First-principles data

[r2SCAN] Ag2Mg10Y [Fmmm]: ħω_p = 4.74 eV, RMS Fermi velocity = 6.12 ×10⁵ m/s, λ × ρ0 = 14.7 ×10⁻¹⁶ Ω m², plasma frequency along the direction where it is lowest = 4.49 eV, largest principal value of ωp = 4.99 eV, product of resistivity and electron mean free path along the most favourable axis = 14.0 ×10⁻¹⁶ Ω m²
[r2SCAN] Al3AgLa [I4mm]: ħω_p = 4.03 eV, RMS Fermi velocity = 7.17 ×10⁵ m/s, λ × ρ0 = 22.9 ×10⁻¹⁶ Ω m², plasma frequency along the direction where it is lowest = 3.58 eV, largest principal value of ωp = 4.24 eV, product of resistivity and electron mean free path along the most favourable axis = 21.6 ×10⁻¹⁶ Ω m²
[r2SCAN] CuPdSr2P2 [P-6m2]: ħω_p = 3.63 eV, RMS Fermi velocity = 7.38 ×10⁵ m/s, λ × ρ0 = 28.7 ×10⁻¹⁶ Ω m², plasma frequency along the direction where it is lowest = 0.10 eV, largest principal value of ωp = 4.45 eV, product of resistivity and electron mean free path along the most favourable axis = 19.2 ×10⁻¹⁶ Ω m²
[r2SCAN] SnYbTeO6 [P312]: ħω_p = 0.85 eV, RMS Fermi velocity = 0.81 ×10⁵ m/s, λ × ρ0 = 98.1 ×10⁻¹⁶ Ω m², plasma frequency along the direction where it is lowest = 0.64 eV, largest principal value of ωp = 0.94 eV, product of resistivity and electron mean free path along the most favourable axis = 92.5 ×10⁻¹⁶ Ω m²
[r2SCAN] GaInCo2 [P4/mmm]: ħω_p = 3.21 eV, RMS Fermi velocity = 3.46 ×10⁵ m/s, λ × ρ0 = 18.6 ×10⁻¹⁶ Ω m², plasma frequency along the direction where it is lowest = 3.01 eV, largest principal value of ωp = 3.31 eV, product of resistivity and electron mean free path along the most favourable axis = 17.7 ×10⁻¹⁶ Ω m²
[r2SCAN] Sn2NiTe2F2 [P-4m2]: ħω_p = 3.56 eV, RMS Fermi velocity = 4.73 ×10⁵ m/s, λ × ρ0 = 19.5 ×10⁻¹⁶ Ω m², plasma frequency along the direction where it is lowest = 0.45 eV, largest principal value of ωp = 4.35 eV, product of resistivity and electron mean free path along the most favourable axis = 13.1 ×10⁻¹⁶ Ω m²
[r²SCAN+rVV10] Cu2KFr2Cl6 [C2/m]: ħω_p = 0.63 eV, RMS Fermi velocity = 0.78 ×10⁵ m/s, λ × ρ0 = 105 ×10⁻¹⁶ Ω m², plasma frequency along the direction where it is lowest = 0.11 eV, largest principal value of ωp = 1.05 eV, product of resistivity and electron mean free path along the most favourable axis = 38.7 ×10⁻¹⁶ Ω m²
[r2SCAN] Co4ZrSc3 [P4/mmm]: ħω_p = 4.54 eV, RMS Fermi velocity = 5.78 ×10⁵ m/s, λ × ρ0 = 14.1 ×10⁻¹⁶ Ω m², plasma frequency along the direction where it is lowest = 4.52 eV, largest principal value of ωp = 4.55 eV, product of resistivity and electron mean free path along the most favourable axis = 14.0 ×10⁻¹⁶ Ω m²
[r2SCAN] In4Y5Ca [P4/mmm]: ħω_p = 1.98 eV, RMS Fermi velocity = 3.03 ×10⁵ m/s, λ × ρ0 = 44.6 ×10⁻¹⁶ Ω m², plasma frequency along the direction where it is lowest = 1.39 eV, largest principal value of ωp = 2.22 eV, product of resistivity and electron mean free path along the most favourable axis = 38.4 ×10⁻¹⁶ Ω m²
[r2SCAN] Zn2Ru3Nb2 [C2/m]: ħω_p = 3.03 eV, RMS Fermi velocity = 3.29 ×10⁵ m/s, λ × ρ0 = 20.3 ×10⁻¹⁶ Ω m², plasma frequency along the direction where it is lowest = 2.70 eV, largest principal value of ωp = 3.61 eV, product of resistivity and electron mean free path along the most favourable axis = 14.5 ×10⁻¹⁶ Ω m²
[r2SCAN] Ga2IrY [Cmcm]: ħω_p = 4.65 eV, RMS Fermi velocity = 5.05 ×10⁵ m/s, λ × ρ0 = 12.4 ×10⁻¹⁶ Ω m², plasma frequency along the direction where it is lowest = 4.13 eV, largest principal value of ωp = 5.34 eV, product of resistivity and electron mean free path along the most favourable axis = 9.93 ×10⁻¹⁶ Ω m²
[r2SCAN] MgSc2Y [I4/mmm]: ħω_p = 2.28 eV, RMS Fermi velocity = 2.58 ×10⁵ m/s, λ × ρ0 = 27.4 ×10⁻¹⁶ Ω m², plasma frequency along the direction where it is lowest = 1.17 eV, largest principal value of ωp = 2.66 eV, product of resistivity and electron mean free path along the most favourable axis = 21.1 ×10⁻¹⁶ Ω m²
[r2SCAN] Sc5SiS5 [C2/m]: ħω_p = 2.89 eV, RMS Fermi velocity = 5.52 ×10⁵ m/s, λ × ρ0 = 33.1 ×10⁻¹⁶ Ω m², plasma frequency along the direction where it is lowest = 2.65 eV, largest principal value of ωp = 3.28 eV, product of resistivity and electron mean free path along the most favourable axis = 26.4 ×10⁻¹⁶ Ω m²
[r2SCAN] Ga4Ni5Y2 [Fmmm]: ħω_p = 3.53 eV, RMS Fermi velocity = 3.57 ×10⁵ m/s, λ × ρ0 = 15.2 ×10⁻¹⁶ Ω m², plasma frequency along the direction where it is lowest = 2.81 eV, largest principal value of ωp = 4.51 eV, product of resistivity and electron mean free path along the most favourable axis = 10.6 ×10⁻¹⁶ Ω m²
[r2SCAN] Ga2Zn2Ni3 [R-3m]: ħω_p = 5.62 eV, RMS Fermi velocity = 7.52 ×10⁵ m/s, λ × ρ0 = 11.9 ×10⁻¹⁶ Ω m², plasma frequency along the direction where it is lowest = 4.59 eV, largest principal value of ωp = 6.07 eV, product of resistivity and electron mean free path along the most favourable axis = 10.1 ×10⁻¹⁶ Ω m²
[r2SCAN] ScCuAuGa [F-43m]: ħω_p = 5.24 eV, RMS Fermi velocity = 7.20 ×10⁵ m/s, λ × ρ0 = 13.3 ×10⁻¹⁶ Ω m²